When ordered TiNbSi$_{1.25}$Ge$_{0.75}$ (space group Pm, no. 6) is calculated with DFT (PBEsol), the mean density of states in a window of roughly ±0.4 eV centred on E$_{F}$ is 0.551 states/eV per atom.
We ran r2SCAN+SOC on Sc$_{4}$S (space group R$\bar{3}$m, no. 166) and found that its mean density of states in a window of roughly ±0.4 eV centred on E$_{F}$ is 1.253 states/eV per atom.
We ran r2SCAN+D3(BJ) on a neutral Ge vacancy in La2Cu3Ge (space group Fmmm) (36-atom cell) and found that its mean density of states in a window of roughly ±0.4 eV centred on E$_{F}$ is 0.629 states/eV per atom.
When the Bi$_\text{P}$ defect in orthorhombic black P (1 in 24) is calculated with rev-vdW-DF2, the mean density of states in a window of roughly ±0.4 eV centred on E$_{F}$ is 0.064 states/eV per atom.